DFT results

When Ga3GeY (#2) is calculated with r2SCAN meta-GGA, the cell volume per atom is 20 Å^3/atom.
When Ti3VMn2C (Fd-3m) is calculated with DFT (PBEsol), the modulus of rigidity is 80 GPa and the tensile modulus is 212 GPa.